Calculated properties

HISS run on alpha-quartz silica [P3_221], N(i) center, total spin moment of 1 μB in the -2 charge state and 0 μB in the -3 charge state, with a metastable structure in the -2 charge state (remark: one charge is never the lowest (negative U); an unsure charge correction; this method missed its lab check) finished: triple acceptor level (2−/3−) above Ev = 6.30 eV, triple acceptor level (2−/3−) below Ec = 2.67 eV
DFT-PBEsol run on anatase TiO2 with 2 Sc for Ti and 1 Mo for Ti in 8 formula units, lowest arrangement found, stress-free, space group Cm, the ideal anatase cell's axes a ≤ b (remark: not checked against measurements) finished: cell parameter a = 3.809 angstrom, length of lattice vector b = 3.817 angstrom, c = 9.830 angstrom, volume per formula unit = 35.73 Å^3, max. cell-angle deviation from 90° = 0.1 deg
RPBE//rev-vdW-DF2 run on elementary step SiClCH3* → SiCH3* + Cl* on the Ni-terminated (100) surface of δ-Ni2Si (axes b < a < c) (remark: not checked against measurements) finished: energy of reaction with all species adsorbed separately = -0.20 eV
r²SCAN + T-matrix and Boltzmann transport run on ZnInGaO4 (indium gallium zinc oxide) [R3m], Ge(Ga) center, orientationally averaged, ordered configuration, 1×10²⁰ cm⁻³ defects in the +1 charge state, without scattering by free carriers (remark: this method missed its lab check on dopants that give free carriers; the real, disordered material conducts heat much less well) finished: lattice thermal conductivity κL at room temperature in the mass-only approximation for defect scattering = 24.8 W/(m·K)
DFT-r2SCAN run on interstitial O in amorphous In-Ga-Zn oxide (In:Ga:Zn = 2:1:1), at a site where it rests at charge 0 as a peroxide ion, with O bonded to In at 2.25 Å, In at 2.34 Å, and O bonded to In at 2.23 Å, In at 2.29 Å, In at 2.30 Å, Fermi level at the conduction band minimum, against ½O2 (remark: a learned potential made the glass; not checked against measurements, and a related check on crystals missed; a single hole may be bound too weakly; one site in one model; a lower form of another sort isn't counted) finished: formation energy at charge -1 = 0.31 eV
optB88-vdW//rev-vdW-DF2 run on delta-Ni2Al3 [P-3m1] (remark: not checked against measurements) finished: formation free energy at 200 °C including harmonic vibrational contributions = -0.625 eV atom⁻¹, formation free energy at 300 °C including harmonic vibrational contributions = -0.621 eV atom⁻¹, formation free energy at 400 °C including harmonic vibrational contributions = -0.617 eV atom⁻¹
LAK on r²SCAN geometries run on amorphous 1:4:1 indium-gallium-zinc oxide, Ga atom (bonded to 4 O; 3.66 Å from the defect) at an O vacancy (charge +2; the missing O was bonded to 1 In and 2 Ga; nearest metals Ga at 2.6 Å, In at 2.7 Å, Ga at 3.1 Å, Ga at 3.3 Å and Zn at 3.4 Å) (remark: such values missed their lab check; a learned potential made the glass; includes a lasting rearrangement of the glass) finished: ⁷¹Ga NMR quadrupolar coupling parameter C_Q = 20.7 MHz
r²SCAN+rVV10 run on substitutional niobium on the tungsten sublattice of an unsupported 2H-WSe2 monolayer at 4% tensile biaxial strain (remark: such values missed their lab check) finished: donor level (+/0) above Ev = -0.26 eV, donor level (+/0) below Ec = 1.38 eV, ε(+1/0) − E_vac = -5.67 eV, acceptor level (0/−) above Ev = 0.46 eV, acceptor level (0/−) below Ec = 0.66 eV, ε(0/-1) − E_vac = -4.95 eV